DFT results

Within r2SCAN+rVV10, a complex of B-for-Ga and Sc-for-Ga substitutions at a (10-10)-plane 180° domain wall in the wurtzite phase of GaN (the zigzag inversion boundary IDB*, charge 0, defect at (0.333, 0.667, 0) and (-0.667, -0.333, 0) of the non-polar parent's cell, one defect per 99 Å² of wall) is found to have a shortest bond length of Sc in the energetically favored domain of 2.04 Å and a net Bader charge of Sc in the lower-energy domain of 1.90 e.

Within B3LYP-D4/C-PCM, the first transition state in the aqueous cleavage of the Si-O bond of SiH(OSiH3)2-OSiH3 (a cluster model of hydrogen silsesquioxane) by F⁻ (3 further explicit waters, etchant at 1 mol/L, associative path; at this point: Si-F forms) is found to have a Si–O distance to the leaving group of 1.682 Å, a magnitude of the imaginary wavenumber of 80 cm^-1, a Si···F distance for the bond being formed of 2.199 Å and a forming bond–leaving group bond angle of 177 deg.

Within optB88-vdW//rev-vdW-DF2, CH3C(CH)CHC(C)CH2(ads) → CH3C(C)CHC(C)CH2(ads) + H(ads) on the Ru(10-15) surface (remark: not checked against measurements) is found to have a reaction energy with each species adsorbed separately of -0.85 eV.

Within r2SCAN, a substitutional P impurity in aluminum (Al) [Fm-3m] is found to have a defect relaxation volume (216-site supercell) of -1.7 Å3 and a shortest defect–Al distance of 2.81 Å.

gaseous V(OH)2 (name: dihydroxovanadium) was studied in B2GP-PLYP-D3(BJ)//ωB97X-D3(BJ) (remark: not checked against measurements), where its VIE equals 7.77 eV, its adiabatic ionization energy (AIE) equals 7.59 eV and its vertical electron affinity equals 0.03 eV.

Within vdW-DF2, 1,2,4-triazole adsorbed on bare W(110) (coverage 0.88 per nm², intact) is found to have a minimum N-W distance between adsorbate N and surface W of 2.22 Å.

PH3 on a clean silicon (100) surface, p(2×2) reconstruction with asymmetric (buckled) dimers (coverage 0.85 per nm², intact) was studied in HSE06-D3//r2SCAN+rVV10 (remark: the same calculation in r2SCAN+rVV10 missed its lab check), where its adsorption energy, negative when adsorption is favourable equals -1.41 eV.

Within rev-vdW-DF2, SiH2I2 on Si-terminated hexagonal MoSi2(10-11) is found to have a vibrational zero-point energy change accompanying adsorption of 0.01 eV, a Bader charge on the adsorbate (net) of 0.04 e, a work function change upon adsorption at one adsorbate per 1.07 nm² of -0.39 eV and a largest harmonic frequency of the adsorbed species of 2191 cm^-1.

a Si dangling-bond centre with three Si neighbours near the interface of SiO2 and Si0.75Ge0.25(001) strained to Si (0.8 Å into the Si0.75Ge0.25 from interface 2, total charge 0, reaction: Si• + H2 → Si-H + H) was studied in HSE06 (remark: one path at one site in one model; the released atom ends up bonded, not free; an end point may not be fully relaxed; this method missed its lab check), where its E_a (forward) equals 1.09 eV.

An O atom (neighbours Ga at 1.87 Å (which has 4 O), Ga at 1.94 Å (5 O), Zn at 1.99 Å (6 O), Ga at 2.17 Å (4 O); 2.43 Å from the defect) at interstitial H (charge -1; as H on metal; nearest metals Ga at 1.6 Å, Ga at 2.2 Å, In at 2.2 Å, Ga at 2.8 Å and Zn at 3.0 Å) in a-InGaZnO4 model prepared by cooling at 270 K/ps was studied in LAK ΔSCF on r2SCAN geometries (remark: not checked against measurements; a learned potential made the glass; usually not the lowest form at this charge; without the cell's charged background, about 0.2 eV higher per unit of positive charge), where its oxygen 1s core-level binding energy minus its mean value in the film without defects equals 0.17 eV.

Within rev-vdW-DF2, the reaction Ru(PhEt)(chd)(g) → Ru(s) + 19/2 C(s) + 9/2 CH4(g) (PhEt: ethylbenzene, chd: 1,3-cyclohexadiene) (remark: this method missed its lab check, putting depositions too far uphill) is found to have a ΔE_el for the reaction of -5.49 eV, a Gibbs free energy change at 200 °C for gaseous reactants and products each at 1 bar of -7.85 eV, a Gibbs free energy change at 300 °C for gaseous reactants and products each at 1 bar of -8.28 eV and a Gibbs free energy change at 400 °C for gaseous reactants and products each at 1 bar of -8.70 eV.

Within r2SCAN, a Ga atom (bonded to 4 O at 1.81 to 1.88 Å) (the lower in coupling of 2 such) in amorphous In-Ga-O with In:Ga = 2:1 (defect-free, quenched sample 2) (remark: such values missed their lab check; a learned potential made the glass) is found to have a ⁷¹Ga quadrupole coupling C_Q (eQV_zz/h) of 13.9 MHz and an EFG asymmetry parameter η of 0.60.